Simulation summary

r²SCAN+rVV10 predicts that La2TeS2 (Immm) has an E_f of -2.24 eV/atom. Our DFT code (PBEsol) predicts that Si: the Si(001) surface with 3 Cl added and 2 Si removed, structure 6e4785 has an E − E_initial of -0.19 eV. r²SCAN+rVV10 gives ZrSn2S6 (P-31m) a density of 4.11 g/cm^3, a ΔE vs. competing phases of 74 meV/atom and a cohesive energy of 4.36 eV/atom. r2SCAN predicts that HgTi₂N (P6₃/mmc, hexagonal) has a calculated band gap of 0.00 eV. r²SCAN+rVV10 predicts that the (001) Pt₂PdRb₂S₄ surface (Fmmm, orthorhombic) has an ionization potential of 3.46 eV. Experiment gives Rb2MoO4 (Pnma) a density of 3.831 g/cm³ (II, orthorhombic, Pmcn setting, X-ray powder diffraction). r2SCAN gives Rb2MoO4 (Pnma) a density of 3.84 g/cm^3, a ΔE vs. competing phases of 7 meV/atom and a cohesive energy of 4.91 eV/atom. r²SCAN+rVV10 gives Na₂Po (Fm3̄m, cubic) an atomic volume of 34.0 Å3/atom. VASP (PBEsol with hybrid band edges) gives GaP grown in a hydrogen ambient (10^−2 bar, 1000 °C, anion share 0) with Zn at a doping level of 10^18.1 cm⁻³ and given a post-growth anneal at 500 °C a log₁₀(p/cm⁻³) of 17.98, a log10 of the number of compensating elementary charges per cm³ of 14.62, a log₁₀(solubility/cm⁻³) of 19.00 and a dopant supersaturation of -0.424 eV. r2SCAN predicts that Bi₂Pb₂Ca₃O₁₂ (R3̄, rhombohedral) has a net spin moment of 0.00 μB/atom. PBE predicts that the (0001) Cu₁₃Y₂Sr₂ surface (R3̄m, rhombohedral) has an electron work function of 2.17 eV. Our DFT code (LDA) gives Tl impurity in Ag at 110 °C a solute relaxation volume Ω_rel of 7.00 Å^3, an attempt frequency (ν*) of 1.51 THz, an E_a for solute diffusion of 1.74 eV and a decimal logarithm of the solute diffusion coefficient in square centimetres per second of -24.99. VASP (PBEsol) predicts that SnS grown in a hydrogen ambient (10^−2.5 bar, 400 °C, anion share 1) with Na at a doping level of 10^18.3 cm⁻³ and given a post-growth anneal at 275 °C (remark: hydrogen from H2 or its compound with the anion, whichever gives it the lower chemical potential; an upper limit) has a log10 of the number of compensating elementary charges per cm³ of 12. VASP (PBEsol with hybrid band edges) gives CuBr with Li impurities at 10^15.1 cm⁻³, grown at 280 °C under conditions corresponding to 0.86 on a scale from anion-poor (0) to anion-rich (1) a log₁₀(p/cm⁻³) of 15.78, an acceptor ionization energy of 0.238 eV, a log10 of the number of compensating elementary charges per cm³ of 19.73 and a dopant supersaturation of -0.761 eV. In experiments on LaTe (Fm-3m), the density is 6.68 g/cm³ (cubic, theoretical density). PBE predicts that NaCl-type LaTe has a density of 6.49 g/cm^3, a cohesive energy of 4.92 eV/atom and an electronic DOS g(E_F) of 0.77 per eV per atom. HSE06 predicts that Nd2TeS2 (P-3m1) (remark: 4f levels left out) has a calculated smallest direct gap of 2.76 eV. r²SCAN+D4 gives AsTeI (P21/m) a calculated band gap of 1.03 eV. r2SCAN predicts that Sn₂Cu₈Se₂S₇ (P1, triclinic) has an E_f of -0.35 eV/atom. r2SCAN gives Na₃POS₃ (Cmc2₁, orthorhombic) a density of 2.07 g/cm^3 and a cohesive energy of 3.66 eV/atom. HSE06 defect energies in mass action gives aluminum-doped 4H-SiC with a doping concentration of 10^20.2 cm⁻³, annealed at 1200 °C after growth at 2200 °C, an anion share of 1 and a hydrogen pressure of 10^−1 bar (remark: hydrogen from H2 or its compound with the anion, whichever gives it the lower chemical potential) a log₁₀(p/cm⁻³) of 19.21 and a dopant supersaturation of -0.0959 eV. r2SCAN gives the (100) CoFePr₂Si₆ surface (Amm2, orthorhombic) (nonmagnetic calculation) a surface energy of 1.46 J/m². r2SCAN gives Al₄Ir₂Ba (I4/mcm, tetragonal) (nonmagnetic calculation) a density of 8.19 g/cm^3, a cohesive energy of 5.10 eV/atom and an electronic DOS g(E_F) of 0.397 per eV per atom. G0W0 from r²SCAN (with r²SCAN's spin-orbit coupling added) gives BiCs₂Cl₄F (P4/mmm, tetragonal) a calculated G0W0+SOC direct band gap of 4.72 eV and a calculated difference between the direct and fundamental band gaps (G0W0+SOC) of 0.12 eV. HSE (33% exact exchange) gives a crystal of CuGaSe₂ with lithium doping of 10^18.5 per cm³, thermally annealed at 350 °C following 370 °C growth at anion share 1 and copper share 0.76 under hydrogen at 10^−2 bar an acceptor ionization energy of 0.0408 eV. BEEF-vdW predicts that Ni₂Tb₅Sb (I4/mcm, tetragonal) (compare: mixture) has a BEEF-vdW formation energy of -0.537 eV/atom, a BEEF-vdW ensemble standard deviation of the formation energy of 0.083 eV/atom, a spread of ΔE = E − E(competing-phase mixture) of 12 meV/atom and a fraction of the ensemble in which it is lower in energy than the mixture of competing phases of 44 %. r2SCAN gives SnCaBa (Pnma, orthorhombic) an atomic volume of 38.1 Å3/atom. PBE gives KRbSi₂H₆ (Pm, monoclinic) an atomic volume of 18.0 Å3/atom. Our DFT code (PBEsol) gives SiO2: α-quartz with 1 N and 2 Si added, and 1 O removed, in charge state −1, structure cc70b4 an E − E_initial of -6.14 eV. Our DFT code (PBE) predicts that Ta Σ5(210) GB + B + C has a grain boundary energy of -0.920 J/m², a segregation energy E_seg of -1.85 eV per solute and an embrittlement energy of -1.28 eV per solute. r2SCAN predicts that Heusler AlZrNi₂ has a density of 6.95 g/cm^3, a ΔE vs. competing phases of -9 meV/atom, a cohesive energy of 5.25 eV/atom and an electronic DOS g(E_F) of 0.78 per eV per atom. HSE06 gives NpO₃ (I4/mcm, tetragonal) a maximum atomic magnetic moment μ_max of 0.88 μ_B, a magnetic polarization J of 0.00 T and an energy advantage of parallel spin alignment over the best alternative arrangement of -10 meV per magnetic atom. RPBE gives the Pd-on-Pt(111) slab (strain +2%, temperature 200 °C) an E_exch with layer 2 (minimum) of -0.02 eV and an adsorption energy of CO of -1.55 eV. VASP (LDA) gives the Tl primary knock-on atom in GaAs strained by −0.25% a threshold energy for atomic displacement of 12.2 eV, a minimum incident electron energy to displace an atom of 680 keV, a Frenkel-pair formation energy E_FP of 5.05 eV and a defect-pair relaxation volume V_rel of -3.63 Å^3.